First-principles data

bcc Mo Σ5 (210)[001] symmetrical tilt grain boundary with Zr impurity, one solute atom per 0.89 nm² / r2SCAN meta-GGA (remark: this method missed its lab check) / solute segregation energy to the lowest-energy site from a substitutional site in bulk Mo (negative if bound): -0.75 eV
Re at the Mo/α-Al<sub>2</sub>O<sub>3</sub> coincidence phase boundary, (110) plane of Mo against the Al-terminated (0001) plane of α-Al<sub>2</sub>O<sub>3</sub>, one solute atom per 0.77 nm², matched at 11:4 surface cells, rotated by 7.1°, Al2O3 strained by 2.4% and -3.9% / DFT (PBEsol) (remark: not checked against measurements; an idealized interface, with no sites tried inside the Al2O3; the cell's two interfaces act on each other across the thin layer) / solute segregation energy to the lowest-energy site from a substitutional site in bulk Mo (negative if bound): -0.35 eV
Sn at the Mo(001)/TiN(001) coincidence interface, substituting on the most open Mo site, one solute atom per 0.79 nm², matched at 8:9 surface cells, rotated by 45°, TiN strained by -0.7% and -0.7% / r2SCAN meta-GGA (remark: not checked against measurements; an idealized interface, with no sites tried inside the TiN) / segregation energy relative to a substitutional site in bulk Mo (negative = favorable segregation): -0.03 eV
Nb at the coincidence-site interface formed by Mo(110) and 3C-SiC(111) with Si termination, substituting on the most compressed Mo site, one solute atom per 0.84 nm², matched at 6:5 surface cells, rotated by 19.5°, SiC strained by 2.3% and 0.2% / r2SCAN meta-GGA (remark: not checked against measurements; an idealized interface, with no sites tried inside the SiC) / segregation energy relative to a substitutional site in bulk Mo (negative = favorable segregation): 0.15 eV